Calculations on the point defect V$_{Si}^{0}$ (9-fold site) in Mg1 Rh6 Si4 in P$\bar{6}$m2 (33-atom cell) with DFT (r2SCAN) yield a density of states within about 0.4 eV of the Fermi energy of 0.503 states/eV per atom. Calculations on B2 Nb4 P1 Sn1 in P$\bar{6}$m2 with DFT (PBEsol) yield a density of states within about 0.4 eV of the Fermi energy of 0.357 states/eV per atom. With v2-sregTM, we obtain for Ge1 Ti3 in Pm$\bar{3}$n a density of states within about 0.4 eV of the Fermi energy of 1.399 states/eV per atom. With hybrid DFT (HSE06), we obtain for the point defect V$_{Pt}^{0}$ (4-fold site) in Al4 Ir1 Pt3 Sr2 in P$\bar{4}$m2 (30-atom cell) a density of states within about 0.4 eV of the Fermi energy of 0.369 states/eV per atom.